First-principles data

Within LAK on r²SCAN geometries, an O atom (bonded to 2 In and 1 Zn; 3.16 Å from the defect) at an O vacancy (charge +2; the missing O was bonded to 1 In, 1 Ga and 1 Zn; nearest metals In at 2.3 Å, Zn at 2.7 Å, Zn at 2.7 Å, Ga at 3.2 Å and Ga at 3.4 Å) in amorphous oxide with a metal composition of In:Ga:Zn = 4:2:3 (remark: such values missed their lab check; a learned potential made the glass; includes a lasting rearrangement of the glass) is found to have a C_Q (e²qQ/h) of ¹⁷O of -2.95 MHz.
A Ga atom (bonded to 4 O; 3.36 Å from the defect) at an O vacancy holding one H (charge -1; as H on metal; the missing O was bonded to 1 In, 1 Ga and 1 Zn; nearest metals Zn at 1.7 Å, In at 2.0 Å, Ga at 2.6 Å, Ga at 3.4 Å and Ga at 3.6 Å) in amorphous InGaZnO4 (cooled at 3 K/ps) was studied in DFT (r2SCAN) (remark: such values missed their lab check; a learned potential made the glass; metals trap two of the electrons, and in HSE06 such forms are almost never as stable as charge +1), where its nuclear quadrupole coupling constant C_Q of ⁷¹Ga equals 18.6 MHz and its EFG asymmetry parameter η equals 0.30.